Simulation summary

[DFT (r2SCAN)] cubic cesium hexafluorohafnate in Fm3̄m: highest Γ-point phonon frequency without LO–TO splitting = 586 cm^-1, strongest IR peak wavenumber = 487 cm^-1, ratio of strongest-line to total infrared intensity (I_max/I_tot) = 60 %, integrated intensity of the strongest infrared band = 936 km/mol per formula unit, total IR intensity per unit volume = 7.99 km/mol per Å³
[HSE06 with spin-orbit coupling] Ag3PS4 in I-42m: HSE06 direct–fundamental gap difference including SOC = 0.31 eV, decrease in the HSE06 bandgap on including SOC = 0.03 eV
[DFT (r2SCAN)] SrPb2AuO6 in Cmmm: smallest principal value of the plasma frequency tensor = 1.11 eV, intraband plasma frequency maximised over crystal directions = 3.08 eV, Fermi velocity (RMS average) = 4.75 10⁵ m/s, ρ0λ = 45.9 10⁻¹⁶ Ω m², resistivity times electron mean free path along the axis where the product is smallest = 24.5 10⁻¹⁶ Ω m², resistivity scaling figure of merit ρ0 × λ (worst axis) = 192.8 10⁻¹⁶ Ω m²
[r2SCAN+U] tetragonal lanthanum cobalt aluminum oxide La₂CoAlO₆ in I4/m, no spin: calculated Eg^dir = 2.67 eV
[hybrid DFT (HSE06)] CuSi4P3 in R3m: average volume per atom = 18.4 Å³/atom
[r2SCAN+rVV10] trigonal ZnGeTe₂ in P3m1: static dielectric constant = 28.3
[DFT (r2SCAN)] tetragonal K₂ZnSiSe₄ in I4̄2m: mass per unit volume = 3.90 g/cc, signed distance to the hull of all other phases (positive above) = 19 meV/atom, cohesive energy per atom = 3.29 eV atom⁻¹
[DFT (r2SCAN)] Li6AlSi2 in P-6m2: ΔHf = -0.20 eV atom⁻¹
[DFT (r2SCAN)] V2H in C222: net spin moment = 0.00 Bohr magnetons per atom
[DFT (r2SCAN)] orthorhombic yttrium germanide Y₂Ge₃ in Immm: net spin moment = 0.00 Bohr magnetons per atom
[DFT (r2SCAN)] tetragonal V-Fe compound VFe₂ in I4/mmm: Fermi velocity (RMS average) = 4.95 10⁵ m/s, difference in squared plasma frequency (majority spin minus minority spin) = 3.1 eV²
[DFT (r2SCAN)] orthorhombic magnesium rhodium hydride MgRhH in Pmma: mass per unit volume = 6.47 g/cc, signed distance to the hull of all other phases (positive above) = 9 meV/atom, cohesive energy per atom = 3.62 eV atom⁻¹, D(EF) = 0.31 per eV per atom
[PBEsol, fully quasi-harmonic] half-Heusler TaCoSb: average linear CTE at 300 K from full quasi-harmonic PBEsol calculations = 10.0 10⁻⁶/K
[DFT (r2SCAN)] tetragonal La-Al-Pb compound LaAlPb in I4₁md: ΔHf = -0.51 eV atom⁻¹
[DFT (r2SCAN)] triclinic thallium tricyanomethanide in P1̄: average volume per atom = 19.1 Å³/atom
[r2SCAN+rVV10] CsCu2Ti2Te8 in Cm: net spin moment = 0.00 Bohr magnetons per atom